Calculations on the gas-phase reaction Zn(Me-amd)2 + H2O → Zn(OH)(Me-amd) + HMe-amd (Me-amd: N,N'-dimethylacetamidinato) with ωB97M-V//PBE0-D3(BJ) (remark: not checked against measurements) yield a reaction Gibbs energy, ΔrG, at T = 298 K and p = 1 bar of 22 kJ mol⁻¹, a reaction Gibbs energy, ΔrG, at T = 500 K and p = 1 bar of 10 kJ mol⁻¹ and a reaction Gibbs energy, ΔrG, at T = 700 K and p = 1 bar of -2 kJ mol⁻¹.